Calculated properties

* ThGeOTe<sub>2</sub> in P4/nmm: r2SCAN+rVV10 formation energy -1.7 eV per atom
* Fe3GeO6 in P1: r2SCAN+U formation energy -1.7 eV per atom